Computed values

We ran PBEsol on HSE06 geometries on Li on Ga's site next to Zn on Ga's site in wurtzite GaN (P63mc) (charge -1, spin 1, about Cs symmetry, nucleus: Ga with 4 N at 1.92 to 1.96 Å, 4.78 Å from the atom with the most spin, mean of 2 alike) and found that its ⁶⁹Ga quadrupolar coupling constant C$_{Q}$ is 9.89 MHz and its spin density integrated over the atom's Voronoi cell is 0.000 electrons.